DFT results

Pt2Si (P-62m), Cr substituting for Si (site 1 of 2), 16.7% Cr
functional: PBEsol+SOC
density of states within about 0.4 eV of the Fermi level: 0.467 states/eV per atom
net spin moment of the cell: 2 μB
largest spin moment on one atom: 2.068 μB
largest orbital moment on one atom, in size: 0.168 μB

La3RuTe2 (I4/mmm)
functional: MS-PBEl
density of states within about 0.4 eV of the Fermi level: 0.445 states/eV per atom

Co2Pt (I4/mmm)
functional: DFT-PBEsol
density of states within about 0.4 eV of the Fermi level: 1.041 states/eV per atom
spin polarisation near the Fermi level: -50.48 %
largest spin moment on one atom: 1.795 μB

PtSeTe (P-3m1), bismuth-on-tellurium substitution, 25% Bi doping
functional: rev-vdW-DF2
density of states within about 0.4 eV of the Fermi level: 0.379 states/eV per atom

La2Pt4NiGa3 (C222), silicon-on-gallium substitution (5-fold site), sublattice concentration 1/9
functional: DFT-r2SCAN
density of states within about 0.4 eV of the Fermi level: 0.599 states/eV per atom

Ta2NbWRu2 (Cmmm), neutral tantalum monovacancy, 24 atoms per supercell
functional: DFT-r2SCAN
density of states within about 0.4 eV of the Fermi level: 0.429 states/eV per atom

TaCu3 (P4/mmm)
functional: DFT-HSE06
density of states within about 0.4 eV of the Fermi level: 0.484 states/eV per atom

ZrTi2NiSi4 (Pm), W substituting for Ti (4-fold site), 12.5% W
functional: DFT-PBEsol
density of states within about 0.4 eV of the Fermi level: 0.563 states/eV per atom

Pd3Pt3AlIn (C2/m)
functional: DFT-r2SCAN
density of states within about 0.4 eV of the Fermi level: 0.705 states/eV per atom
shear modulus (Hill average): 62.30 GPa
Young's modulus (Hill average): 169.4 GPa
energy of mixing from Pd6AlIn and Pt6AlIn in the Fm-3m structure: -5.902 meV/atom
Poisson's ratio (Hill average): 0.359
longitudinal speed of sound in a polycrystal: 4.481 km/s

Zr4Zn2In5 (P2/m)
functional: DFT-PBEsol
density of states within about 0.4 eV of the Fermi level: 0.481 states/eV per atom
shear modulus (Hill average): 58.36 GPa
Young's modulus (Hill average): 146.7 GPa
Poisson's ratio (Hill average): 0.257
longitudinal speed of sound in a polycrystal: 4.731 km/s
transverse speed of sound in a polycrystal: 2.706 km/s

Au2Cu4Sn3Bi3 (P3m1), neutral copper monovacancy (site 1 of 4), 36 atoms per supercell
functional: DFT (LDA)
density of states within about 0.4 eV of the Fermi level: 0.422 states/eV per atom

PdCoNiSn4 (P1)
functional: DFT-PBEsol
density of states within about 0.4 eV of the Fermi level: 0.530 states/eV per atom
energy of mixing from PdNi2Sn4 and PdCo2Sn4 in the C2/m structure: -0.699 meV/atom

Sr2Ni2SbAsN (P1)
functional: HISS
density of states within about 0.4 eV of the Fermi level: 0.383 states/eV per atom

Hf2Ge (P-62m)
functional: OFR2
density of states within about 0.4 eV of the Fermi level: 0.503 states/eV per atom

Ba3SrMg8 (P3m1)
functional: HISS
density of states within about 0.4 eV of the Fermi level: 0.656 states/eV per atom

Ag5ZnIn (P4/mmm), Si substituting for In, 1 in 4
functional: DFT-r2SCAN
density of states within about 0.4 eV of the Fermi level: 0.320 states/eV per atom

La2Rh4GaSn3 (P-4m2), neutral tin monovacancy (5-fold site), 30 atoms per supercell
functional: DFT-HSE06
density of states within about 0.4 eV of the Fermi level: 0.508 states/eV per atom

Ti2W (I4/mmm), neutral Ti-on-W antisite, 27-atom cell
functional: DFT-HSE06
density of states within about 0.4 eV of the Fermi level: 1.083 states/eV per atom

TiTaC (R3m), Sn substituting for Ta (site 1 of 2), 1 in 8
functional: DFT-HSE06
density of states within about 0.4 eV of the Fermi level: 0.446 states/eV per atom

Pt2CuIn (I4/mmm), neutral copper antisite on the platinum site, 32 atoms per supercell
functional: r2SCAN+SOC
density of states within about 0.4 eV of the Fermi level: 0.281 states/eV per atom

MnB (I41/amd), nickel-on-manganese substitution, sublattice concentration 1/16
functional: DFT-PBEsol
density of states within about 0.4 eV of the Fermi level: 0.716 states/eV per atom
spin polarisation near the Fermi level: 22.80 %
net spin moment of the cell: 22.34 μB
largest spin moment on one atom: 1.674 μB

Rh2CuAl (P4/mmm), mercury-on-aluminum substitution, sublattice concentration 1/8
functional: HSEsol
density of states within about 0.4 eV of the Fermi level: 0.602 states/eV per atom

ε-Co3N, fluorine-on-nitrogen substitution, sublattice concentration 1/6
functional: MS1
density of states within about 0.4 eV of the Fermi level: 0.580 states/eV per atom
spin polarisation near the Fermi level: -23.84 %
net spin moment of the cell: 22.76 μB
largest spin moment on one atom: 1.765 μB

BaPd3Ge (Imma), silver-on-palladium substitution (site 2 of 2), sublattice concentration 1/18
functional: GAM
density of states within about 0.4 eV of the Fermi level: 0.440 states/eV per atom

fergusonite-type EuTaO4
functional: DFT-PBEsol
density of states within about 0.4 eV of the Fermi level: 1.063 states/eV per atom
spin polarisation near the Fermi level: 99.82 %
largest spin moment on one atom: 6.026 μB

ZrTiTe4 (P2/m)
functional: DFT-r2SCAN
density of states within about 0.4 eV of the Fermi level: 0.389 states/eV per atom

Zr4CuAs (P4/mcc), lithium-on-copper substitution, sublattice concentration 1/4
functional: DFT-r2SCAN
density of states within about 0.4 eV of the Fermi level: 0.854 states/eV per atom

Ba2SrCa (Cm), zirconium-on-calcium substitution, sublattice concentration 1/9
functional: DFT-PBEsol
remark: doubtful: a missing or small moment may come from starting with too little spin, or none
density of states within about 0.4 eV of the Fermi level: 1.539 states/eV per atom

Sn5Ge9 (Cm), neutral Sn vacancy (site 2 of 5), 42-atom cell
functional: SG4
density of states within about 0.4 eV of the Fermi level: 0.231 states/eV per atom

UNI, neutral uranium monovacancy in a sheet, 24 atoms per supercell
functional: DFT-PBEsol
remark: doubtful
density of states within about 0.4 eV of the Fermi level: 1.377 states/eV per atom
spin polarisation near the Fermi level: 88.84 %

Ta2Mo (C2/m), tungsten-on-molybdenum substitution, sublattice concentration 1/12
functional: vdW-DF-cx
density of states within about 0.4 eV of the Fermi level: 0.863 states/eV per atom

Ca2Pd4PAs3 (P-4m2), neutral interstitial boron atom, 40 atoms per supercell
functional: mBEEF
density of states within about 0.4 eV of the Fermi level: 0.363 states/eV per atom